Simulation summary

K2TaBr6 (space group Fm-3m), on the lattice of K2TaCl6 by SCAN => density of states within about 0.2 eV of the Fermi level 0.690 states/eV per atom
ScAuSn (space group P6₃/mmc, #194) by WC => density of states within about 0.2 eV of the Fermi level 0.400 states/eV per atom
Y₂ScInAs₄ (space group I4̄m2, #119) by r2SCAN => density of states within about 0.2 eV of the Fermi level 0.103 states/eV per atom
Sr₂PdAg (space group P2₁/m, #11) by PBEsol => density of states within about 0.2 eV of the Fermi level 0.499 states/eV per atom
TiMo₂SSe₅ (space group P3m1, #156) by SCAN+rVV10 (remark: doubtful) => density of states within about 0.2 eV of the Fermi level 0.433 states/eV per atom
CeRuSbO (space group P4/nmm), on the lattice of CeRuAsO by PBEsol => density of states within about 0.2 eV of the Fermi level 1.234 states/eV per atom, spin polarisation near the Fermi level 36.08 %, shear modulus (Hill average) 63.75 GPa, Young's modulus (Hill average) 169.6 GPa, elastic constant C11 257.5 GPa, elastic constant C12 157.2 GPa
TaNiB (space group Cmcm, #63), at 4 GPa by BEEF-vdW => density of states within about 0.2 eV of the Fermi level 0.351 states/eV per atom
NpPd₂Ge₂ (space group I4/mmm, #139) by r2SCAN => density of states within about 0.2 eV of the Fermi level 0.701 states/eV per atom, spin polarisation near the Fermi level 9.15 %, largest spin moment on one atom 3.898 μB
MgLa₂CoC (space group P4/mmm, #123), at 8 GPa by r2SCAN => density of states within about 0.2 eV of the Fermi level 0.653 states/eV per atom
IrCo₃ (space group Imm2, #44), +1.6% biaxial strain in the (001) plane by OFR2 => density of states within about 0.2 eV of the Fermi level 0.949 states/eV per atom, mean Fermi velocity 3.043 10⁵ m/s, spin polarisation near the Fermi level -40.01 %, largest spin moment on one atom 1.744 μB
Fe₃Ni (space group P2/m, #10) by MS1 => density of states within about 0.2 eV of the Fermi level 0.648 states/eV per atom, mean Fermi velocity 3.851 10⁵ m/s, spin polarisation near the Fermi level -50.06 %, largest spin moment on one atom 2.625 μB
RbSnTe₂ (space group I4/mcm, #140), on the lattice of KSnTe2 by r2SCAN => density of states within about 0.2 eV of the Fermi level 0.298 states/eV per atom
La2Pd4GaAl3 (space group P-4m2), -3.6% uniaxial strain along [001] by PBEsol (remark: doubtful) => density of states within about 0.2 eV of the Fermi level 0.603 states/eV per atom, energy relative to the unstrained cell 3.532 meV/atom
CrIr₃ (space group Pm3̄m, #221), +0.75% uniaxial strain along [111] by OFR2 => density of states within about 0.2 eV of the Fermi level 0.709 states/eV per atom, mean Fermi velocity 5.778 10⁵ m/s, spin polarisation near the Fermi level 40.45 %, largest spin moment on one atom 1.942 μB, energy relative to the unstrained cell 1.499 meV/atom, uniaxial stress, positive in tension 4.795 GPa
HfNbF₆ (space group Fm3̄m, #225), -1% biaxial strain in the (111) plane by r²SCAN-L => density of states within about 0.2 eV of the Fermi level 1.389 states/eV per atom
BaCdBiBr (space group P4/nmm, #129) by optB86b-vdW => density of states within about 0.2 eV of the Fermi level 0.146 states/eV per atom
Sr₃PtIn₃Sn₂ (space group P6̄2m, #189), -1% uniaxial strain along [0001] by r2SCAN => density of states within about 0.2 eV of the Fermi level 0.372 states/eV per atom
Co₅Ge (space group P3̄m1, #164), at 2.5 GPa by PBEsol => density of states within about 0.2 eV of the Fermi level 1.409 states/eV per atom, spin polarisation near the Fermi level -65.95 %, largest spin moment on one atom 1.652 μB
NiPd₂Fe (space group P4/mmm, #123), +2% biaxial strain in the (001) plane, other dimensions held by PBEsol => density of states within about 0.2 eV of the Fermi level 0.853 states/eV per atom, mean Fermi velocity 2.758 10⁵ m/s, spin polarisation near the Fermi level -65.24 %, largest spin moment on one atom 3.187 μB, magnetocrystalline anisotropy (positive for an easy axis) -0.043 meV/atom, magnetocrystalline anisotropy per volume (positive for an easy axis) -0.512 MJ/m³
Sc₄PdPt₂Ga (space group R3̄m, #166) by LDA => density of states within about 0.2 eV of the Fermi level 0.614 states/eV per atom
Pu (space group Fddd, #70), +3.6% biaxial strain in the (010) plane, other dimensions held by LDA => density of states within about 0.2 eV of the Fermi level 2.324 states/eV per atom, mean Fermi velocity 2.323 10⁵ m/s
GdH₃ (space group P6₃/mmc, #194), +1% biaxial strain in the (0001) plane by PBEsol => density of states within about 0.2 eV of the Fermi level 0.039 states/eV per atom, spin polarisation near the Fermi level 33.29 %, largest spin moment on one atom 6.800 μB, energy relative to the unstrained cell 1.302 meV/atom, mean in-plane stress, positive in tension 2.479 GPa
Co7Sn (space group Fm-3m) by BEEF-vdW => density of states within about 0.2 eV of the Fermi level 1.329 states/eV per atom, spin polarisation near the Fermi level -72.53 %, largest spin moment on one atom 1.801 μB
Fe₄CoIn₂ (space group R3̄m, #166) by LDA => density of states within about 0.2 eV of the Fermi level 0.675 states/eV per atom, spin polarisation near the Fermi level -17.07 %, largest spin moment on one atom 2.283 μB
LiBi (space group P6₃/mmc, #194) by vdW-DF-C09 (remark: doubtful) => density of states within about 0.2 eV of the Fermi level 0.395 states/eV per atom
Ti₆C₃N (space group C2, #5), on the lattice of Zr6C3N by HSE06 => density of states within about 0.2 eV of the Fermi level 0.468 states/eV per atom
LaIrZn (space group P6̄2m, #189) by optB88-vdW => density of states within about 0.2 eV of the Fermi level 0.470 states/eV per atom
SrLaRu₂Pb₂ (space group P4mm, #99) by r²SCAN+SOC (remark: doubtful: the average over energy may be far from the value at the Fermi level itself, and can even change the other way) => density of states within about 0.2 eV of the Fermi level 0.735 states/eV per atom
BaIrGeO₆ (space group P312, #149), -1% biaxial strain in the (0001) plane by rSCAN => density of states within about 0.2 eV of the Fermi level 0.889 states/eV per atom, largest spin moment on one atom 0.001 μB
TaTiCo₃Cu (space group R3m, #160), +2.4% uniaxial strain along [0001], other dimensions held by HSE06 => density of states within about 0.2 eV of the Fermi level 0.612 states/eV per atom, energy relative to the unstrained cell 8.766 meV/atom, uniaxial stress, positive in tension 9.001 GPa
ZrSnSe₂Te₂ (space group P3̄m1, #164), -1.5% biaxial strain in the (0001) plane by HSE06+D3(BJ) => density of states within about 0.2 eV of the Fermi level 0.192 states/eV per atom
Sc₃ZnN (space group Cmcm, #63) by vdW-DF2 => density of states within about 0.2 eV of the Fermi level 0.999 states/eV per atom